First-principles data

rev-vdW-DF2 run on hydrogen transfer from adsorbed CH3CH to the Si-terminated TiSi(210) surface (b < c < a setting) to form adsorbed CH3C (remark: this method missed its lab check) finished: activation barrier relative to the adsorbed reactant = 0.91 eV
hybrid DFT (HSE06) run on bixbyite diindium trioxide in Ia-3, F-F pair (F_i–F_O), charge +1, spin 1/2, about C1 symmetry, nucleus: In with 6 O at 2.08 to 2.26 Å, 2.16 Å from the atom with the most spin (remark: the isotropic part lacks core polarization) finished: isotropic part of the ¹¹⁵In hyperfine interaction = -191 MHz, axial hyperfine parameter b for indium-115 (with A∥ = a + 2b) = -5.64 MHz
DFT (r2SCAN) run on amorphous InGaZnO4 of low density (5.53 g/cm³), In atom (neighbours O at 2.10, 2.11, 2.11, 2.15 and 2.23 Å; nearest metal Zn at 3.03 Å; 5.03 Å from the defect) at an O vacancy (charge +1; the missing O was bonded to 3 In and 1 Ga; nearest metals In at 1.8 Å, Ga at 2.0 Å, In at 2.5 Å, In at 2.6 Å and Zn at 3.2 Å) (remark: a learned potential made the glass; this form is never the stable one in HSE06) finished: s-projected atomic spin population (PAW sphere) = 0.005 electrons, atomic p spin population (PAW sphere) = 0.003 electrons, spin-up minus spin-down d occupation in the atom's PAW sphere = 0.001 electrons
DFT (r2SCAN) run on threefold-coordinated Si atom bonded to two Ge and one O close to the interface between a HfO2/SiO2 bilayer and Si0.75Ge0.25(001) epitaxially strained to Si, 0.4 Å into the Si0.75Ge0.25 from interface 4, the lower (001) face of Si0.75Ge0.25 against SiO2, total charge 0, reaction: Si-H + H′2 → Si-H′ + HH′ (remark: one path at one site in one model; the reactants have a lower arrangement; only H's modes are counted; the same calculation in HSE06 missed its lab check) finished: zero-point vibrational energy (ZPVE) correction to the forward barrier height, with H = -0.055 eV, zero-point energy correction to the forward activation energy, with deuterium = -0.039 eV, zero-point energy correction to the reverse barrier for hydrogen = -0.028 eV, ΔZPE‡_rev (D) = -0.020 eV, ΔE_ZPE (reaction, H) = -0.027 eV, zero-point energy correction to the reaction energy, with deuterium = -0.019 eV